Calculated properties

We ran r²SCAN on cubic CaHg₃ intermetallic (No. 221) and found that its crystal density is 10.65 g/cc, its E_hull (compound itself excluded from the hull) is 28 meV/atom, its E_coh is 1.28 eV per atom and its electronic density of states at the Fermi level N(E_F) is 0.45 per eV per atom.
We ran linear response in PBEsol on tetragonal NaPb₆Sn intermetallic (No. 123) and found that its electron-phonon coupling constant λ is 0.93.
We ran r²SCAN on rhombohedral ordered Ba₀.₅Ca₀.₅S (No. 166) and found that its heat of formation is -2.39 eV per atom.
We ran r²SCAN on rhombohedral Cd1 Ga1 P1 S1 (No. 160) and found that its heat of formation is -0.63 eV per atom.